Task: estimate the HSE06 result for TlPb2LaBr8 (space group P2/m).
Answer: calculated smallest direct gap 3.82 eV, calculated fundamental gap including spin–orbit effects 2.88 eV and calculated SOC-corrected minimum direct gap 3.19 eV

Q: What does r²SCAN give for CaAg2Al2 (space group P4/nmm)?
A: The width of the hyperbolic region is 0.00 eV and the interband ε2 averaged over 800–2500 nm is 30.

Q: What does r²SCAN give for BaMg9Au3 (space group C2/m)?
A: The calculated fundamental gap including spin–orbit effects is 0.00 eV.

Q: What does r²SCAN+rVV10 give for Cs3CaMg2Cl9 (space group P-3m1)?
A: The energy above hull (E_hull) is 6 meV atom⁻¹, the cohesive energy Ec is 3.79 eV per atom and the density is 3.28 g/cm^3.